Simulation summary

We ran r²SCAN on SrCaIr2Fe2Ge4 in C222 and found that its average bond length from Sr to its 16 closest atoms is 3.303 Å.